Crystal; Space group; Case; Method; Density of states within about 0.2 eV of the Fermi level [states/eV per atom]
Cd2SSe; Pmmn; (100) surface, 5.8 Å film; DFT (r2SCAN); 0.225